Relaxed structures from a DFT study of these cases:
- bulk polar (Pca21) Hf0.5Zr0.5O2; ordered alloy, stress-free
- bulk rock-salt TiN; stress-free
- a shorted capacitor of polar (Pca21) Hf0.5Zr0.5O2 (001) between Ti-ended TiN(111) electrodes; 8 cation planes thick, ordered alloy, rock-salt TiN strained to fit the film, single domain

They can include metastable forms, forms that only their symmetry keeps from distorting, and reference structures, such as a clean host or a free molecule. Many lattices were held, and may come from another functional. Learned potentials proposed many of the starting structures, and made any amorphous part.

A periodic stack of film and electrode (6 Ge, 21 Hf, 30 N, 96 O, 40 Ti and 21 Zr atoms), relaxed in r2SCAN+rVV10 with its third lattice vector free:
214
Lattice="5.2453 0 0 0.0046 15.1053 0 -0.8217 -7.0197 30.2176" pbc="T T T"
Hf 5.19 9.879 0.041
Zr 2.574 12.528 0.071
O 3.458 5.872 0.638
O 0.808 1.478 0.681
O 0.827 6.561 0.714
O 3.427 0.775 0.778
O 3.466 10.909 0.78
O 0.827 11.518 0.76
O 4.097 3.447 1.05
O 1.464 3.898 1.054
O 4.109 8.501 1.129
O 1.451 13.932 1.114
O 1.469 8.926 1.233
O 4.128 13.55 1.187
Hf 0.215 2.494 2.431
Zr 2.839 4.866 2.434
Zr 2.845 -0.182 2.518
Hf 0.247 7.552 2.504
Zr 2.854 9.895 2.543
Hf 0.225 12.574 2.502
O 1.964 1.537 3.144
O 4.609 5.846 3.146
O 4.611 0.825 3.2
O 1.986 6.559 3.171
O 4.639 10.868 3.217
O 2.004 11.615 3.178
O 3.9 3.486 3.654
O 1.258 3.884 3.656
O 3.931 8.496 3.727
O 3.923 13.538 3.731
O 1.268 13.952 3.714
O 1.285 8.913 3.765
Hf -0.114 -0.19 5.015
Zr 2.51 2.498 4.983
Hf -0.11 4.84 4.972
Zr 2.513 7.528 5.039
Hf -0.108 9.87 5.043
Zr 2.519 12.564 5.037
O 3.354 0.766 5.636
O 0.741 1.523 5.67
O 3.378 5.805 5.654
O 0.739 6.542 5.694
O 3.361 10.823 5.671
O 0.737 11.583 5.691
O 1.431 -1.155 6.248
O 4.088 3.464 6.218
O 1.44 3.887 6.217
O 4.077 8.487 6.281
O 1.435 8.906 6.291
O 4.083 13.531 6.254
Zr 2.846 -0.175 7.533
Hf 0.234 2.515 7.512
Zr 2.848 4.85 7.523
Hf 0.228 12.576 7.536
Hf 0.233 7.546 7.556
Zr 2.856 9.878 7.569
O 2.012 1.571 8.139
O 2.014 11.625 8.148
O 4.642 0.786 8.15
O 4.618 5.837 8.211
O 1.996 6.577 8.204
O 4.636 10.848 8.206
O 3.932 -1.568 8.764
O 1.286 -1.147 8.766
O 3.929 3.475 8.76
O 1.288 3.898 8.766
O 3.937 8.493 8.821
O 1.286 8.918 8.829
Hf -0.112 -0.193 10.029
Hf -0.108 4.84 10.044
Zr 2.523 12.562 10.041
Zr 2.514 2.504 10.053
Zr 2.5 7.552 10.101
Hf -0.129 9.858 10.099
O 3.331 0.732 10.599
O 0.702 1.564 10.628
O 0.715 11.611 10.641
O 3.378 5.823 10.731
O 3.335 10.806 10.686
O 0.741 6.545 10.781
O 4.063 -1.581 11.271
O 1.424 -1.155 11.278
O 4.082 3.477 11.287
O 1.428 3.904 11.299
O 4.054 8.474 11.367
O 1.419 8.921 11.377
Hf 0.217 -2.573 12.505
Zr 2.854 -0.189 12.53
Hf 0.248 2.511 12.529
Zr 2.836 4.897 12.581
Hf 0.229 7.544 12.633
Zr 2.875 9.87 12.653
O 4.698 0.708 13.041
O 2.083 1.629 12.996
O 4.707 10.761 13.11
O 2.014 11.637 13.119
O 1.987 6.592 13.307
O 4.615 5.85 13.355
O 3.957 -1.647 13.779
O 1.31 -1.171 13.792
O 3.942 3.479 13.781
O 1.294 3.905 13.845
O 3.937 8.455 13.934
O 1.277 8.897 13.949
Hf -0.133 -0.277 14.939
Zr 2.481 -2.599 15.04
Zr 2.535 2.53 14.983
Hf -0.18 4.789 15.158
Zr 2.455 7.619 15.248
Hf -0.184 9.803 15.191
O 3.259 0.63 15.319
O 0.705 1.517 15.353
O 3.335 10.823 15.423
O 0.646 -3.464 15.687
O 3.377 5.775 15.855
O 0.954 6.278 16.028
O 4.057 3.281 16.297
O 3.942 -1.545 16.351
O 1.278 -1.157 16.441
O 1.361 3.754 16.402
O 4.004 8.426 16.46
O 1.342 9.005 16.464
Ge 2.764 -0.087 17.134
Ge 0.16 2.274 17.122
Ge 2.144 5.299 17.238
Ge 0.054 -2.569 17.277
Ge 3.979 8.393 18.282
Ge 1.354 9.1 18.283
O 1.765 -2.493 19.226
O 4.35 4.891 19.21
O 4.288 -0.983 19.283
O 1.639 3.355 19.286
O 1.606 0.435 19.369
O 4.224 1.92 19.356
Ti 2.551 4.908 20.114
Ti 2.481 -4.01 20.249
Ti -0.073 -2.523 20.247
Ti -0.136 6.401 20.221
Ti 2.572 -1.085 20.33
Ti -0.096 0.466 20.293
Ti 2.511 1.923 20.322
Ti -0.089 3.451 20.308
Ti 2.536 7.998 20.274
Ti -0.09 9.495 20.276
N 0.806 -4.086 21.401
N 3.423 -2.589 21.444
N 0.806 4.976 21.4
N 3.415 6.47 21.371
N 0.768 7.998 21.416
N 3.395 9.504 21.424
N 0.765 -1.095 21.502
N 3.402 0.432 21.519
N 0.769 1.942 21.511
N 3.393 3.477 21.461
Ti 4.283 -4.073 22.614
Ti 1.687 -2.612 22.648
Ti 1.663 3.49 22.643
Ti 4.277 4.996 22.602
Ti 1.649 6.475 22.585
Ti 4.293 8.004 22.602
Ti 1.664 9.504 22.607
Ti 4.261 -1.09 22.691
Ti 1.645 0.454 22.732
Ti 4.293 1.91 22.721
N 2.535 4.988 23.837
N -0.082 6.495 23.838
N 2.536 8.002 23.827
N -0.085 9.506 23.843
N 2.539 -4.103 23.874
N -0.089 -2.602 23.886
N 2.531 -1.092 23.917
N -0.105 0.419 23.932
N 2.527 1.94 23.907
N -0.085 3.462 23.869
Ti 3.418 -5.598 25.087
Ti 0.777 -4.107 25.129
Ti 0.787 -1.071 25.125
Ti 0.801 1.936 25.135
Ti 3.395 3.455 25.081
Ti 0.79 4.978 25.086
Ti 3.391 6.497 25.055
Ti 0.804 7.989 25.077
Ti 3.402 -2.597 25.158
Ti 3.419 0.42 25.185
N 4.312 4.961 26.235
N 1.642 -5.608 26.296
N 4.307 -4.088 26.318
N 4.276 1.941 26.345
N 1.688 3.476 26.269
N 1.651 6.484 26.25
N 4.25 8.003 26.286
N 1.675 -2.609 26.37
N 4.264 -1.079 26.351
N 1.651 0.426 26.357
Ti 2.584 4.987 27.331
Ti -0.158 -5.605 27.436
Ti 2.588 -4.168 27.416
Ti -0.069 -2.558 27.408
Ti -0.036 3.449 27.361
Ti -0.101 6.495 27.36
Ti 2.423 7.985 27.425
Ti 2.527 -1.095 27.484
Ti -0.074 0.406 27.522
Ti 2.484 1.976 27.472
O 3.493 3.545 28.53
O 0.874 5.003 28.512
O 3.398 -5.744 28.664
O 3.292 6.514 28.735
O 0.621 7.925 28.68
O 0.611 2.023 28.801
Hf 4.272 7.963 30.146
Zr 1.731 -4.593 30.188
Hf 4.35 -2.085 30.206
Zr 1.698 0.505 30.195

A periodic stack of film and electrode (6 Ge, 21 Hf, 30 N, 96 O, 40 Ti and 21 Zr atoms), relaxed in r2SCAN+rVV10 with its third lattice vector free:
214
Lattice="5.2453 0 0 0.0046 15.1053 0 -2.1825 -2.0597 29.7269" pbc="T T T"
O 3.214 1.199 0.651
O 0.584 1.356 0.676
O 3.548 11.426 0.845
O 0.928 6.235 0.86
O 3.556 6.495 0.985
O 0.907 11.183 0.985
O 1.785 3.5 1.159
O 4.413 4.119 1.173
O 1.759 8.572 1.193
O 4.393 9.078 1.193
O 1.783 13.529 1.177
O 4.422 14.145 1.156
Zr 2.717 -0.108 2.347
Zr 2.735 4.985 2.343
Hf 0.101 2.671 2.354
Hf 0.11 7.641 2.353
Zr 2.73 10.022 2.353
Hf 0.117 12.683 2.35
O 4.368 1.069 3.226
O 1.736 1.512 3.195
O 4.401 6.1 3.345
O 1.765 6.545 3.29
O 4.398 11.141 3.317
O 1.766 11.587 3.315
O 3.758 3.64 3.599
O 1.123 3.961 3.609
O 3.749 8.689 3.625
O 1.107 8.977 3.626
O 3.764 13.708 3.607
O 1.118 14.029 3.603
Zr 2.446 2.555 4.849
Hf -0.194 -0.038 4.857
Hf -0.171 4.989 4.912
Zr 2.472 7.601 4.884
Hf -0.165 10.024 4.892
Zr 2.464 12.632 4.904
O 3.335 0.951 5.719
O 0.709 1.532 5.745
O 3.375 6.007 5.783
O 0.758 6.539 5.824
O 3.379 11.047 5.785
O 0.75 11.586 5.81
O 4.065 3.612 6.165
O 1.435 3.903 6.165
O 4.092 8.665 6.193
O 1.453 8.947 6.193
O 4.085 13.705 6.178
O 1.429 13.995 6.173
Zr 2.751 -0.076 7.426
Hf 0.135 2.603 7.429
Zr 2.742 4.959 7.43
Hf 0.156 7.649 7.444
Zr 2.766 10.009 7.445
Hf 0.15 12.682 7.443
O 1.863 1.579 8.239
O 4.468 0.991 8.295
O 4.476 6.043 8.306
O 1.849 6.595 8.32
O 4.5 11.064 8.313
O 1.876 11.659 8.278
O 3.795 3.633 8.71
O 1.153 3.947 8.72
O 3.801 13.701 8.74
O 1.16 14.033 8.742
O 3.81 8.672 8.753
O 1.171 8.988 8.757
Hf -0.161 4.976 9.949
Hf -0.202 -0.077 9.985
Zr 2.463 2.562 9.965
Zr 2.475 7.635 9.982
Hf -0.164 10.002 9.982
Zr 2.457 12.676 9.987
O 0.678 1.574 10.754
O 3.389 6.019 10.829
O 3.368 11.024 10.826
O 0.743 11.615 10.813
O 3.355 0.964 10.883
O 0.764 6.556 10.894
O 4.05 3.639 11.213
O 1.414 3.935 11.264
O 4.096 8.652 11.314
O 1.452 8.968 11.313
O 4.043 13.684 11.307
O 1.403 14.016 11.287
Hf 0.123 2.623 12.464
Zr 2.77 4.966 12.484
Hf 0.207 7.657 12.536
Zr 2.817 10.01 12.539
Hf 0.165 12.659 12.508
Zr 2.74 -0.125 12.612
O 1.785 1.583 13.169
O -0.741 6.06 13.424
O -0.673 10.981 13.371
O 1.912 11.665 13.352
O 1.87 6.567 13.464
O -0.897 1.138 13.591
O 3.864 3.655 13.703
O 1.239 3.898 13.806
O 3.897 13.558 13.824
O 1.101 14.046 13.797
O 3.902 8.617 13.872
O 1.287 8.991 13.872
Zr 2.576 2.364 14.885
Hf -0.08 4.923 14.98
Hf -0.454 -0.124 15.136
Zr 2.504 7.636 15.119
Hf -0.155 9.945 15.074
Zr 2.384 12.8 15.055
O 0.953 1.284 15.955
O 3.766 11.29 16.024
O 3.926 3.791 16.129
O 1.206 6.203 16.117
O 1.129 11.313 16.069
O 3.837 6.294 16.157
O 0.953 13.784 16.3
O 3.724 1.313 16.442
O 1.314 3.669 16.355
O 1.209 8.774 16.396
O 3.873 8.805 16.406
O 3.697 13.753 16.559
Zr 2.224 0.073 17.174
Hf -0.124 2.637 17.372
Zr 2.57 4.996 17.386
Hf -0.063 7.4 17.354
Hf -0.175 12.346 17.377
Zr 2.527 10.107 17.479
O 0.74 10.718 18.631
O 0.82 1.318 18.681
O 3.404 2.998 18.658
O 3.399 11.967 18.667
O 0.709 13.553 18.836
O 3.291 -0.038 18.931
Ti -1.048 4.51 19.944
Ti -1.066 1.481 20.043
Ti 1.666 2.993 19.973
Ti 1.555 6.051 19.971
Ti -1.089 7.503 20.044
Ti 1.51 9.072 20.018
Ti -1.02 10.517 19.991
Ti 1.594 12.032 20.048
Ti 1.519 -0.033 20.103
Ti -1.045 13.562 20.074
N -0.149 2.988 21.097
N 2.452 4.512 21.107
N -0.187 6.012 21.085
N 2.401 7.542 21.081
N -0.209 9.023 21.132
N 2.457 10.533 21.148
N -0.169 12.046 21.149
N -0.196 -0.029 21.185
N 2.443 1.486 21.151
N 2.443 13.553 21.17
Ti 3.339 -0.021 22.324
Ti 0.703 1.498 22.346
Ti 3.328 3.004 22.318
Ti 0.672 4.502 22.279
Ti 3.298 6.003 22.313
Ti 0.681 7.514 22.315
Ti 3.297 9.04 22.304
Ti 0.681 10.542 22.336
Ti 3.339 12.029 22.363
Ti 0.697 13.555 22.359
N -1.064 -1.544 23.566
N 1.565 -0.024 23.564
N -1.047 1.515 23.559
N 1.575 3.02 23.559
N -1.047 4.512 23.552
N 1.563 6.007 23.556
N -1.065 7.52 23.564
N 1.562 9.028 23.568
N -1.053 10.519 23.584
N 1.576 12.028 23.568
Ti 2.415 -1.527 24.774
Ti -0.213 -0.027 24.778
Ti 2.449 1.472 24.789
Ti -0.183 3.014 24.828
Ti 2.453 4.5 24.787
Ti -0.146 5.987 24.791
Ti 2.473 7.541 24.8
Ti -0.18 9.039 24.809
Ti 2.435 10.526 24.831
Ti -0.159 12.058 24.795
N 3.307 6.024 25.88
N 0.681 7.504 25.88
N 0.709 -1.526 25.972
N 3.321 -0.038 25.972
N 0.693 1.484 25.975
N 3.327 3.022 26.012
N 0.702 10.508 26.017
N 3.315 12.059 25.984
N 0.703 4.523 26.05
N 3.317 9.011 26.053
Ti -0.998 -1.61 27.038
Ti 1.626 0.046 27.036
Ti -1.076 1.539 27.142
Ti 1.565 2.924 27.181
Ti 1.562 6.09 27.197
Ti -1.063 7.437 27.196
Ti -1.054 10.602 27.185
Ti 1.535 11.987 27.152
Ti -1.045 4.546 27.259
Ti 1.574 8.984 27.255
O 2.467 1.314 28.191
O -0.193 2.96 28.176
O 2.428 10.574 28.176
O -0.157 12.232 28.199
O -1.971 5.969 28.311
O 0.657 7.553 28.31
Ge 2.432 -1.801 29.568
Ge -0.205 0.227 29.566
Ge 2.583 3.38 29.686
Ge 0.075 5.306 29.687
Ge 2.696 8.229 29.687
Ge -0.053 10.156 29.683
